DFT results

Within HSE, F on O's site next to La on Hf's site in HfZrO4 (Pc) (polar orthorhombic phase, Hf and Zr in alternate (001) planes, charge +1, spin 1/2, on the O site with 1 Hf and 2 Zr at a mean 2.11 Å, about C1 symmetry, nucleus: O with 2 Hf at 2.03 to 2.15 Å and 1 Zr at 2.16 Å, 4.55 Å from the atom with the most spin) (remark: a lower, rearranged state exists) is found to have a spin-up minus spin-down p occupation in the atom's PAW sphere of 0.018 electrons.
Within HSE, a Mg-for-B substitution (MgB) in cubic BN (charge 0, spin 1/2, about C3v symmetry, nucleus: N with 3 B at 1.53 Å and 1 Mg at 1.87 Å, with the most spin) is found to have a spin-up minus spin-down p occupation in the atom's PAW sphere of 0.327 electrons.
Within HSE, P on Si's site next to Ti on Si's site in β-Si3N4 (P63/m) (charge 0, spin 1/2, about C1 symmetry, nucleus: N with 3 Si at 1.74 to 1.76 Å, 3.16 Å from the atom with the most spin) is found to have a spin-up minus spin-down p occupation in the atom's PAW sphere of 0.005 electrons.
A N–Si defect pair (NO–SiLa) in hexagonal La2O3 (#164) (charge +1, spin 1/2, on the O site with 6 La at a mean 2.73 Å, about Cs symmetry, nucleus: N with 5 La at 2.41 to 2.75 Å, part of the defect and with the most spin) was studied in HSE (remark: this charge is never the stable one), where its spin-up minus spin-down p occupation in the atom's PAW sphere equals 0.540 electrons.
S on O's site next to Y on Hf's site in monoclinic HfO2 (P21/c) (charge 0, spin 1/2, on the O site with 3 Hf at a mean 2.08 Å, about C1 symmetry, nucleus: O with 3 Hf at 2.08 to 2.15 Å, 2.56 Å from the atom with the most spin) was studied in HSE (remark: this charge is never the stable one), where its spin-up minus spin-down p occupation in the atom's PAW sphere equals 0.026 electrons.
Within HSE, a Ru-for-Ti substitution (RuTi) in tetragonal O3SrTi (#140) (charge 0, spin 1, about C1 symmetry, nucleus: O with 1 Ru at 1.90 Å, 1 Ti at 2.07 Å and 3 Sr at 2.65 to 2.77 Å, 1.9 Å from the atom with the most spin) (remark: some of the distortion may be the host's own) is found to have a spin-up minus spin-down p occupation in the atom's PAW sphere of 0.147 electrons.
Within HSE, N on O's site next to Ti on In's site in bixbyite In2O3 (Ia-3) (charge +1, spin 1/2, on the In site with 6 O at a mean 2.19 Å, about C1 symmetry, nucleus: N with 1 Ti at 2.02 Å and 3 In at 2.21 to 2.50 Å, part of the defect and with the most spin) (remark: this charge is never the stable one) is found to have a spin-up minus spin-down p occupation in the atom's PAW sphere of 0.526 electrons.
Within HSE, an Au-for-Al substitution (AuAl) in α-Al2O3 (#167) (charge 0, spin 1, about C3 symmetry, nucleus: O with 4 Al at 1.83 to 2.00 Å, 4.21 Å from the atom with the most spin, mean of 3 alike) is found to have a spin-up minus spin-down p occupation in the atom's PAW sphere of 0.007 electrons.
A Ge–Hf defect pair (GeY–HfY) in cubic O3Y2 (#206) (charge -1, spin 1/2, on the Y site with 6 O at a mean 2.28 Å and the Y site with 6 O at a mean 2.28 Å, about C1 symmetry, nucleus: O with 1 Ge at 1.95 Å and 3 Y at 2.26 to 2.37 Å, 1.95 Å from the atom with the most spin) was studied in HSE, where its spin-up minus spin-down p occupation in the atom's PAW sphere equals 0.027 electrons.
An Au-for-Ga substitution (AuGa) in GaN (charge -1, spin 1/2, about C3v symmetry, nucleus: N with 3 Ga at 1.88 to 1.90 Å and 1 Au at 2.22 Å, 2.22 Å from the atom with the most spin, mean of 3 alike) was studied in HSE, where its spin-up minus spin-down p occupation in the atom's PAW sphere equals 0.039 electrons.
Y on Sn's site in rutile SnO2 (P42/mnm) (charge +1, spin 1, about C2v symmetry, nucleus: O with 2 Sn at 2.16 Å and 1 Y at 2.40 Å, with the most spin, mean of 2 alike) was studied in HSE, where its spin-up minus spin-down p occupation in the atom's PAW sphere equals 0.708 electrons.
Within HSE, La on Zr's site next to Nb on Zr's site in monoclinic ZrO2 (P21/c) (charge +1, spin 1/2, about C1 symmetry, nucleus: O with 2 Zr at 2.06 to 2.11 Å, 1 O at 2.10 Å and 1 La at 2.36 Å, 2.1 Å from the atom with the most spin) (remark: a lower, rearranged state exists) is found to have a spin-up minus spin-down p occupation in the atom's PAW sphere of 0.408 electrons.
Within HSE, an O–S defect pair (OC–SC) in 4H-CSi (4H polytype, charge +1, spin 1/2, on the hexagonal site of C and the hexagonal site of C, about C1 symmetry, nucleus: O with 3 Si at 1.77 to 1.87 Å, part of the defect, 1.81 Å from the atom with the most spin) (remark: probably depends on the cell's size; sensitive to the k-mesh) is found to have a spin-up minus spin-down p occupation in the atom's PAW sphere of 0.003 electrons.
An Al–Mg defect pair (AlGa–MgGa) in beta-Ga2O3 (#12) (charge 0, spin 1/2, on the Ga site with 6 O at a mean 2.00 Å and the Ga site with 6 O at a mean 2.00 Å, about C1 symmetry, nucleus: O with 3 Ga at 1.84 to 1.96 Å, 3.05 Å from the atom with the most spin) was studied in HSE, where its spin-up minus spin-down p occupation in the atom's PAW sphere equals 0.018 electrons.
Within HSE, Al on Si's site next to O on N's site in Si2N2O (Cmc21) (charge +1, spin 1/2, about C1 symmetry, nucleus: O with 2 Si at 1.60 to 1.64 Å, 2.65 Å from the atom with the most spin) is found to have a spin-up minus spin-down p occupation in the atom's PAW sphere of 0.024 electrons.
Within HSE, a Zn–Zn defect pair (ZnAl–ZnAl) in AlN (charge -1, spin 1/2, about Cs symmetry, nucleus: N with 2 Al at 1.86 Å and 2 Zn at 2.03 to 2.10 Å, with the most spin) is found to have a spin-up minus spin-down p occupation in the atom's PAW sphere of 0.392 electrons.